Computed values

H_i close to the Si(110)–SiO2 boundary, 5.2 Å into the amorphous SiO2 from interface 2, bonded to 1 O at charge +1, bonded to 1 Si at charge -1 by TASK (remark: one site in one model; a metastable level in HSE06; a lower state of another sort isn't counted; the same calculation in HSE06 missed its lab check) => Et − Ev (0/-1), Si 0.22 eV